We ran r2SCAN ΔSCF on r2SCAN+rVV10 geometries on a surface Cu atom (bonded to O; 1.1 Å below the adsorbate-free surface's top heavy atom; one of 2 alike) beside reacted NF3 (split into NO (with O from the slab, with no bond to the surface) and 3 × F (on Cu)) on bare Cu2O(111) (coverage 0.81 per nm²) (remark: its lab check passed, but had no case like this; another termination may be more stable; the surface is metastable, as it has a lower form; includes a rearrangement of the slab; other products may be lower; less sure for a transition metal in a compound) and found that its Cu 2p3/2 core-level shift excluding final-state screening, relative to the same line of the substrate is -0.15 eV.